Calculated properties

[r2SCAN meta-GGA] calcium ruthenium oxide Ca2RuO4 (#61), at 300 K: median mean free path of heat carriers = 35 nm, median heat-carrier speed = 3.3 km/s, κ-weighted median phonon relaxation time = 9.3 ps
[r2SCAN meta-GGA] BaIn(BO3)F2 (#176): centroid of the Ba-projected phonon DOS = 86 cm⁻¹, centroid of the In-projected phonon DOS = 170 cm⁻¹, centroid of the B-projected phonon DOS = 902 cm⁻¹, centroid of the O-projected phonon DOS = 497 cm⁻¹, centroid of the F-projected phonon DOS = 237 cm⁻¹
[r2SCAN meta-GGA] perovskite SrBiO3: thermal expansion contribution to the band gap temperature coefficient at 300 K = -0.03 meV/K, implicit (lattice dilation) part of the zero-point bandgap correction = -6 meV, thermal expansion contribution to the band gap renormalization at 300 K (including zero-point expansion) = -12 meV
[r2SCAN meta-GGA] xenotime-type DyAsO4: centroid of the Dy-projected phonon DOS = 144 cm⁻¹, centroid of the As-projected phonon DOS = 343 cm⁻¹, centroid of the O-projected phonon DOS = 464 cm⁻¹